First-principles data

formula	symmetry	system	experimental value	functional	remark	result
CsRbBr₂	P-6m2	3 + 3 superlattice	-	r2SCAN meta-GGA	-	relative permittivity εr (electronic contribution, averaged over directions) 2.445; orientationally averaged refractive index in the long-wavelength limit 1.564; Δn (ne − no) 0.031
AgAlTe₂	P3m1	-	-	r2SCAN meta-GGA	doubtful	relative permittivity εr (electronic contribution, averaged over directions) 11.81; orientationally averaged refractive index in the long-wavelength limit 3.437
CaSn2Se3	Immm	-	-	r2SCAN+D3(BJ)	doubtful	relative permittivity εr (electronic contribution, averaged over directions) 15.80; orientationally averaged refractive index in the long-wavelength limit 3.975
Mg₂Sc₂N₂SO	I4/mmm	-	-	DFT (PBEsol)	doubtful: two programs disagree under PBEsol	relative permittivity εr (electronic contribution, averaged over directions) 8.792; orientationally averaged refractive index in the long-wavelength limit 2.965
body-centered tetragonal ZnO	-	-	ZnO (P63mc): electronic permittivity = 3.7 (optical frequencies); ZnO (wurtzite, P63mc): refractive index = 2.029 (300 K, one of two principal indices)	r2SCAN+D3(BJ)-ATM	doubtful	relative permittivity εr (electronic contribution, averaged over directions) 4.194; orientationally averaged refractive index in the long-wavelength limit 2.048
Na₂Hg₂TeSe	C2/m	-	-	r2SCAN meta-GGA	-	relative permittivity εr (electronic contribution, averaged over directions) 6.420; orientationally averaged refractive index in the long-wavelength limit 2.534
MgB₂SeS₃	Cm	-	-	r2SCAN+D3(BJ)-ATM	-	relative permittivity εr (electronic contribution, averaged over directions) 5.270; orientationally averaged refractive index in the long-wavelength limit 2.296
Cs₂BaCl₂Br₂	I4/mmm	-	-	DFT-LDA	-	relative permittivity εr (electronic contribution, averaged over directions) 2.590; orientationally averaged refractive index in the long-wavelength limit 1.609; Δn (ne − no) 0.041
Na₃WO₃F₃	R3	+1.2% uniaxial strain along [0001]	-	SOGGA11	-	relative permittivity εr (electronic contribution, averaged over directions) 2.254; orientationally averaged refractive index in the long-wavelength limit 1.501; Δn (ne − no) -0.070
ScCoH₆	R-3m	-	-	r2SCAN meta-GGA	-	relative permittivity εr (electronic contribution, averaged over directions) 9.690; orientationally averaged refractive index in the long-wavelength limit 3.113
Mg₂CdZn₂Se₅	R3m	+1.5% biaxial strain in the (0001) plane	-	DFT (PBEsol)	doubtful	relative permittivity εr (electronic contribution, averaged over directions) 6.416; orientationally averaged refractive index in the long-wavelength limit 2.533
NaO₂Cl	C2/c	-	-	GAM	-	relative permittivity εr (electronic contribution, averaged over directions) 2.579; orientationally averaged refractive index in the long-wavelength limit 1.606
KRbLiVTe₄	I-4	-	-	DFT (PBEsol)	doubtful	relative permittivity εr (electronic contribution, averaged over directions) 8.180; orientationally averaged refractive index in the long-wavelength limit 2.860
Cs₂CaH₂F₂	I4/mmm	at 4 GPa	-	DFT-LDA	-	relative permittivity εr (electronic contribution, averaged over directions) 3.093; orientationally averaged refractive index in the long-wavelength limit 1.759; Δn (ne − no) -0.017
Fr₃AtI₂Br₃Cl₃	Cm	-	-	r2SCAN meta-GGA	-	relative permittivity εr (electronic contribution, averaged over directions) 3.406; orientationally averaged refractive index in the long-wavelength limit 1.845
monoclinic Cu₂SiS₃	-	+3.6% uniaxial strain along [001], other dimensions held	-	r2SCAN meta-GGA	doubtful	relative permittivity εr (electronic contribution, averaged over directions) 8.153; orientationally averaged refractive index in the long-wavelength limit 2.855